Computed values

crystal	space group	case	method	remark	result
As₅In₆P	P3m1	V_In⁰ center (site 1 of 6), 36-atom cell	PBE0	doubtful: the step to a band edge, which was taken from another method's bands, may not hold here	computed energy of the lowest unoccupied state relative to the highest occupied state 0.000 eV
Al₄As₂PSb	R3m	V_As⁰ center (site 2 of 2), 32-atom cell	DFT (PBEsol)	-	computed energy of the lowest unoccupied state relative to the highest occupied state 0.000 eV
ordered Mg₀.₅Zn₀.₅Se	P6₃mc	Sb_Mg center, 25% Sb	DFT (PBEsol)	-	computed energy of the lowest unoccupied state relative to the highest occupied state 0.000 eV
GeSi₁₁	Cm	V_Si⁰ center (site 9 of 11), 36-atom cell	DFT (PBEsol)	-	computed energy of the lowest unoccupied state relative to the highest occupied state 0.000 eV
Al₂GaSb₃	P3m1	V_Sb⁰ center (next to 1 Al and 3 Ga), 24-atom cell	DFT-LDA	-	computed energy of the lowest unoccupied state relative to the highest occupied state 0.000 eV
Al₆As₅Sb	P31m	Al_As⁰ center (site 1 of 2), 36-atom cell	HSE06 hybrid DFT	-	computed energy of the lowest unoccupied state relative to the highest occupied state 0.361 eV; maximum local spin moment 0.164 μB
Al₃AsP₂	P3m1	Ge_Al center (next to 4 P), 1 in 12	HSE06 hybrid DFT	-	computed energy of the lowest unoccupied state relative to the highest occupied state 0.000 eV
AlAsGaSb	Pmm2	-	DFT (PBE)	-	computed energy of the lowest unoccupied state relative to the highest occupied state 0.116 eV
ordered Ge₀.₁₂₅Si₀.₈₇₅	P4̄m2	under -3% of biaxial strain in the (001) plane	DFT (PBEsol)	-	computed energy of the lowest unoccupied state relative to the highest occupied state 0.119 eV
SnGe3Si8	P3m1	neutral Si vacancy (site 3 of 8), 36-atom cell	optB88-vdW	-	computed energy of the lowest unoccupied state relative to the highest occupied state 0.000 eV
Sn2Sb2Te5	R3m	-	vdW-DF-cx	-	computed energy of the lowest unoccupied state relative to the highest occupied state 0.000 eV
α-quartz germanium dioxide	P3₁21	V_Ge⁰ center, 27-atom cell	PBE0@PBE	-	computed energy of the lowest unoccupied state relative to the highest occupied state 1.507 eV; total spin moment ms of the cell 4 μB; maximum local spin moment 0.609 μB